- In3AlP2As2 [Pmm2, no. 25], atomic ordering with Pm symmetry: WC (remark: doubtful: it includes the strain energy of another functional's geometry) ΔE relative to the Pmm2 configuration -1.985 meV per atom